{"compound": "scheelite-type zirconium orthogermanate", "system": "ε_[001] = +0.75%, uniaxial", "method": "GLLB-SC", "remark": "doubtful", "harmonic average of the effective mass of holes over crystal directions [m₀]": 1.706}